Q: What does DFT-r2SCAN give for GdFe4B (space group P6/mmm, no. 191)?
A: The Im ε_inter at ħω = 3 eV is 15 and the Im ε_inter at ħω = 5 eV is 6.8.

Q: What does DFT-r2SCAN give for Pd3GaBi2 (space group Cmc21, no. 36)?
A: The C_abs/V of a small sphere in water (400–700 nm) is 16 μm²/μm³ and the C_abs/V of a small sphere in water (700–1350 nm) is 3.4 μm²/μm³.

Task: estimate the DFT-r2SCAN result for SrIn3Ga (space group I4mm, no. 107).
Answer: reflectivity at 450 nm 65 %, reflectivity at 550 nm 62 %, reflectivity at 633 nm 60 % and reflectivity at 650 nm 60 %

Task: estimate the DFT-r2SCAN result for Ca3TaO6 (space group R-3, no. 148).
Answer: second-order elastic constant C15 1.5 GPa